Computed values

* Ag<sub>3</sub>BiCu<sub>3</sub>O<sub>8</sub> (R-3m): DFT-r2SCAN average volume per atom 15.3 Å³/atom
* Pd<sub>4</sub>Ag<sub>3</sub>Hg (Amm2): DFT-r2SCAN bulk modulus B<sub>0</sub> 137 GPa
* HfTi<sub>5</sub>Cr<sub>6</sub>C<sub>9</sub> (Cm): DFT-r2SCAN largest local moment 1.36 μ_B, J<sub>s</sub> 0.00 T, magnitude of the spin polarisation of the Fermi-level density of states 5 %, energy of the lowest non-ferromagnetic order relative to the ferromagnetic state -47 meV per magnetic atom
* Ac3Pb4 (Cmcm), (114) surface: r2SCAN+rVV10 electron work function 3.40 eV
* Sr<sub>2</sub>Hf<sub>3</sub>Zn<sub>7</sub> (R-3m): r2SCAN+rVV10 elongation of the equilibrium crystal shape 1, equilibrium crystal shape (ECS) flatness 3.11, relative area of the most exposed facet family in the Wulff construction 63 %, ⟨γ⟩_Wulff 0.78 J/m², energy of formation for a particle 5 nanometres in size -0.072 eV atom⁻¹, equilibrium crystal shape (ECS) sphericity Ψ 0.73
* LiGaAl<sub>2</sub>O<sub>2</sub>N<sub>2</sub> (Pmc2<sub>1</sub>): DFT-r2SCAN CBM effective mass 0.36 m₀
* CuZr<sub>2</sub>N<sub>2</sub>S<sub>2</sub> (P2/m): DFT-r2SCAN mass per unit volume 5.17 g cm⁻³, cohesion energy 5.79 eV atom⁻¹, DOS at E<sub>F</sub> 0.486 per eV per atom
* Hg<sub>2</sub>Ta<sub>2</sub>O<sub>7</sub> (Fd-3m): DFT-r2SCAN net magnetization 0.00 μB per atom
* NbBe3 (R-3m), (10-11) surface: r2SCAN+rVV10 γ<sub>surf</sub> 3.17 J/m²
* ordered Ge<sub>0.25</sub>Si<sub>0.75</sub>C (Pmn2<sub>1</sub>): DFT-r2SCAN high-frequency dielectric constant ε<sub>∞</sub> (r2SCAN) 6.86
* LaAlN<sub>2</sub> (P4/nmm): DFT-r2SCAN average volume per atom 13.2 Å³/atom
* YScPd<sub>2</sub> (Fm-3m): DFT (LDA) bulk modulus B<sub>0</sub> 119 GPa
* Cr<sub>4</sub>C<sub>3</sub> (100) surface (Pm-3m), slab: large: learned potential, on a structure that it relaxed and DFT didn't E<sub>ads</sub>(N) from an ML potential on its own relaxed geometry without DFT relaxation -2.26 eV, E<sub>ads</sub>(O) from an ML potential on its own relaxed geometry without DFT relaxation -1.04 eV, E<sub>ads</sub>(N) − E<sub>ads</sub>(O) from an MLIP (MLIP-relaxed structure, no DFT relaxation) -1.22 eV
* CuTiSe<sub>2</sub> (R3m): optB86b-vdW formation energy per atom -0.76 eV atom⁻¹
* TlIn4Al6IrO18 (P312): r2SCANh mass per unit volume 6.72 g cm⁻³
* Ba<sub>2</sub>BiAlO<sub>6</sub> (P-3m1): DFT-r2SCAN net magnetization 0.00 μB per atom
* Ti<sub>2</sub>Be<sub>2</sub>C<sub>3</sub> (0001) surface (R-3m): DFT-r2SCAN electron work function 3.88 eV
* SrZnSbF (P4/nmm): r2SCAN+rVV10 average volume per atom 21.5 Å³/atom
* GaCrO<sub>4</sub> (C2/m): DFT-r2SCAN largest local moment 0.78 μ_B, J<sub>s</sub> 0.00 T, energy of the lowest non-ferromagnetic order relative to the ferromagnetic state -1 meV per magnetic atom
* Zn<sub>7</sub>Ge(SH)<sub>12</sub>Cl<sub>4</sub> (C2): DFT-r2SCAN high-frequency dielectric constant ε<sub>∞</sub> (r2SCAN) 3.61
* double perovskite La<sub>2</sub>MgHfO<sub>6</sub>: DFT-HSE06 calculated direct gap E<sub>g</sub>^dir 6.19 eV, mass per unit volume 7.29 g cm⁻³, signed distance to the hull of all other phases (positive above) 14 meV/atom
* MgAl<sub>4</sub>As<sub>4</sub>Te (P2<sub>1</sub>): DFT-r2SCAN mass per unit volume 3.76 g cm⁻³, cohesion energy 3.64 eV atom⁻¹
* CsY<sub>16</sub>Ni<sub>14</sub>Bi<sub>14</sub>Te<sub>4</sub> (Pm): r2SCAN+rVV10 mass per unit volume 7.77 g cm⁻³, signed distance to the hull of all other phases (positive above) 15 meV/atom, cohesion energy 4.65 eV atom⁻¹, DOS at E<sub>F</sub> 0.07 per eV per atom
* ZnAlPS (Pmn21): DFT-r2SCAN net magnetization 0.00 μB per atom
* Sr<sub>3</sub>NTe (110) surface (Pm-3m): DFT-r2SCAN γ<sub>surf</sub> 0.25 J/m²
* ordered Ta<sub>1.5</sub>Nb<sub>0.5</sub>Ni (210) surface (Fd-3m), NM calculation: DFT-r2SCAN γ<sub>surf</sub> 2.55 J/m²
* LiLuTe<sub>2</sub> (P-3m1): DFT-r2SCAN net magnetization 0.00 μB per atom
* Sm3Sc(HO2)(SeO4)4(OH)3·4H2O (P1): r2SCAN+rVV10 average volume per atom 10.9 Å³/atom
* Hf<sub>6</sub>Ge<sub>7</sub>Se<sub>7</sub> (C2/m): r2SCAN+rVV10 average volume per atom 18.9 Å³/atom
* MoO3 (P63/m): r2SCAN+U+rVV10 ⟨γ⟩_Wulff 0.40 J/m², relative area of the most exposed facet family in the Wulff construction 59 %, equilibrium crystal shape (ECS) flatness 1, elongation of the equilibrium crystal shape 1.62, equilibrium crystal shape (ECS) sphericity Ψ 0.91, energy of formation for a particle 5 nanometres in size -1.775 eV atom⁻¹
* Lu<sub>15</sub>MgTi<sub>7</sub>SbO<sub>40</sub> (P1), compare: mixture: RPBE volume V from the Hammer–Hansen–Nørskov functional (RPBE) 14.74 Å³/atom, ΔE<sub>f</sub> (RPBE) -3.044 eV atom⁻¹
* CdGa<sub>4</sub>O<sub>7</sub> (C2/c): DFT-HSE06 calculated E<sub>g</sub> 3.81 eV